Computed values

tetragonal In₄PbS₃ (I4/mmm, tetragonal) was studied in DFT (r2SCAN) (remark: without LO-TO splitting), where its highest-frequency Γ mode without LO–TO splitting equals 205 cm⁻¹.